HSE06 gives Ga7Se10 (space group C2) a computed E_gap of 2.38 eV.
HSE06 predicts that Sr23Si8XeO40 (space group P4) has a computed E_gap of 3.41 eV.